* atomic S adsorbed on Ru(0001), with a quarter layer of O in hcp hollows (2×2), coverage 0.99 per nm²: RPBE shortest S(adsorbate)-Ru(surface) bond length 2.33 angstrom